SrY2S3 (Immm)
functional: r2SCAN meta-GGA
interband ε2 (3 eV): 0.83
interband ε2 (5 eV): 4.1

Rb3KI4 (P2/c)
functional: r2SCAN+rVV10
volume: 47 Å³ per atom

C15H17ClN2O (P-1)
functional: r2SCAN+rVV10
hole mass (along a): 1.6 m_e
hole mass (at 19° from [01−1]): 19 m_e

NaAg(BF4)2 (R-3)
functional: HSE06 hybrid DFT
theoretical least direct gap: 6.14 eV
theoretical band gap with spin-orbit coupling: 6.00 eV
theoretical least direct gap with spin-orbit coupling: 6.00 eV